r2SCAN with semicore states gives an In atom (bonded to 5 O at 2.07 to 2.48 Å) in amorphous In-Ga-Zn oxide (In:Ga:Zn = 2:1:1) (defect-free, quenched sample 6) (remark: such values missed their lab check, which had only other elements; a learned potential made the glass; the sign means little, as η is near 1) a ¹¹⁵In quadrupolar coupling constant C_Q of 248 MHz. r²SCAN gives an In atom (bonded to 6 O; 3.75 Å from the defect) at interstitial H (charge -1; as H on metal; nearest metals Zn at 1.7 Å, In at 1.9 Å, Zn at 3.0 Å, Ga at 3.3 Å and Ga at 3.5 Å) in reduced-density amorphous InGaZnO4 (ρ = 5.53 g cm⁻³) (remark: such values missed their lab check, which had only other elements; a learned potential made the glass; usually not the lowest form at this charge) a ¹¹⁵In quadrupolar coupling constant C_Q of 183 MHz and an EFG asymmetry parameter η of 0.58. r²SCAN gives an In atom (bonded to 5 O at 2.05 to 2.35 Å) (the higher in coupling of 2 such) in amorphous phase of In-Ga-Zn-O with 2:1:3 cation stoichiometry (melt-quench model no. 2, without defects) (remark: such values missed their lab check, which had only other elements; a learned potential made the glass) a ¹¹⁵In quadrupolar coupling constant C_Q of 279 MHz and an EFG asymmetry parameter η of 0.74. r²SCAN predicts that an In atom (bonded to 5 O; 3.15 Å from the defect) at an O vacancy holding one H (charge +1; as H on metal; the missing O was bonded to 3 In; nearest metals In at 2.1 Å, In at 2.3 Å, In at 3.1 Å, In at 3.7 Å and In at 3.9 Å) in amorphous In2O3 (a-In2O3) (remark: such values missed their lab check, which had only other elements; a learned potential made the glass; includes a lasting rearrangement of the glass) has a ¹¹⁵In quadrupolar coupling constant C_Q of 331 MHz and an EFG asymmetry parameter η of 0.85.